We ran r²SCAN+rVV10 on thiophene adsorbed on fluorinated monoclinic HfO2(-111), with 18.3 F per nm² (adsorbed without dissociation, 0.76/nm²) (remark: the surface is metastable, as it has a lower form; a bond of the surface opens) and found that its shortest adsorbate–surface S–Hf distance is 3.35 angstrom and its largest adsorption-induced change in S-C bond length is 0.015 angstrom.